Within DFT (PBEsol), a neutral vacancy on the O sublattice in VLuNO [P4/mmm] (32 atoms/cell) is found to have a net spin magnetization integrated over the cell of 0.026 Bohr magnetons and a largest on-site spin moment of 2.048 Bohr magnetons.
Within r²SCAN+D4, a neutral H vacancy in Li2HOCl [P4mm] (40-atom cell) is found to have a net spin magnetization integrated over the cell of 1 Bohr magnetons and a largest on-site spin moment of 0.727 Bohr magnetons.
Within mBEEF, Mg on the Si site in copper metasilicate (CuSiO3) [Pmma] (x_Mg = 12.5%) (remark: not the ground state) is found to have a net spin magnetization integrated over the cell of 6 Bohr magnetons and a largest on-site spin moment of 0.699 Bohr magnetons.
Ir on the Ga site in L12 GaFe3 (1 out of 8) was studied in DFT (PBEsol) (remark: doubtful: two programs disagree under PBEsol), where its net spin magnetization integrated over the cell equals 52.23 Bohr magnetons.
Bi on the Ge site in SrBaGeSe4 [P2_1/m] (1 out of 4) was studied in r2SCAN meta-GGA, where its net spin magnetization integrated over the cell equals 1 Bohr magnetons and its largest on-site spin moment equals 0.207 Bohr magnetons.
Within SOGGA, a neutral Br-on-I antisite defect in Mn2Cl2BrI [Cm] (24 atoms/cell) is found to have a net spin magnetization integrated over the cell of 0.000 Bohr magnetons and a largest on-site spin moment of 4.418 Bohr magnetons.
A neutral Si-on-Te antisite defect in Na2SiTeO6 [R3] (40 atoms/cell) was studied in TM, where its net spin magnetization integrated over the cell equals 2 Bohr magnetons and its largest on-site spin moment equals 0.437 Bohr magnetons.
A neutral F self-interstitial in lutetium fluoride (LuF3) [Pm-3m] (32 atoms/cell) was studied in r2SCAN meta-GGA, where its net spin magnetization integrated over the cell equals 1 Bohr magnetons and its largest on-site spin moment equals 0.482 Bohr magnetons.
As substituting for Te (site 4 of 6) in Sc2BiSbTe6 [P1] (1 in 18) was studied in optB88-vdW (remark: doubtful: the moment doesn't fit the electron count, so bands are partly filled on this k-mesh), where its net spin magnetization integrated over the cell equals 0.648 Bohr magnetons and its largest on-site spin moment equals 0.166 Bohr magnetons.
Rh substituting for Co in Heusler FeCo2Ge [Fm-3m] (1 in 16) was studied in r2SCAN meta-GGA, where its net spin magnetization integrated over the cell equals 48 Bohr magnetons and its largest on-site spin moment equals 3.144 Bohr magnetons.
Pb on the Al site (site 3 of 3) in Al3Ga4P4As3 [R3m] (1 out of 9) was studied in SCAN+rVV10 (remark: doubtful: the k-mesh, or the interpolation on it, may be too coarse), where its net spin magnetization integrated over the cell equals 0.250 Bohr magnetons and its largest on-site spin moment equals 0.032 Bohr magnetons.
Within DD-r²SCANH, Cd on the Lu site in zircon-type lutetium orthovanadate [I4_1/amd] (1 out of 8) is found to have a net spin magnetization integrated over the cell of 1 Bohr magnetons and a largest on-site spin moment of 0.091 Bohr magnetons.
Within DFT-LDA, a neutral vacancy on the Cl sublattice in PbCs2Cl2At2 [I4/mmm] (35 atoms/cell) is found to have a net spin magnetization integrated over the cell of 1 Bohr magnetons and a largest on-site spin moment of 0.421 Bohr magnetons.
Mn on the Cu site in chalcopyrite copper aluminum ditelluride (1 out of 8) was studied in r2SCAN meta-GGA, where its net spin magnetization integrated over the cell equals 4.072 Bohr magnetons and its largest on-site spin moment equals 4.006 Bohr magnetons.
Within DFT (PBEsol), a neutral vacancy on the Mg sublattice in MgRbH2F [P4/mmm] (40 atoms/cell) (remark: doubtful: the moment doesn't fit the electron count, so bands are partly filled on this k-mesh) is found to have a net spin magnetization integrated over the cell of 1.556 Bohr magnetons and a largest on-site spin moment of 0.151 Bohr magnetons.
Within DFT (PBEsol), a neutral vacancy on the Al sublattice (site 3 of 3) in GaAl3N4 [P3m1] (32 atoms/cell) (remark: doubtful: the moment doesn't fit the electron count, so bands are partly filled on this k-mesh) is found to have a net spin magnetization integrated over the cell of 1.839 Bohr magnetons and a largest on-site spin moment of 0.368 Bohr magnetons.